Task: estimate the r2SCAN result for cubic BaSrMgMoO$_{6}$ [F-43m, cubic] (remark: doubtful: the cell and its end members may not have kept one structure).
Answer: energy of mixing from Ba2MgMoO6 and Sr2MgMoO6 in the Fm-3m structure 7.534 meV/atom